crystal, symmetry, method, volume [Å³/atom]
LaZn3Ge, "Fmm2, orthorhombic", GGA-PBEsol, 18.7
NaInAs, "P-1, triclinic", r²SCAN, 26.9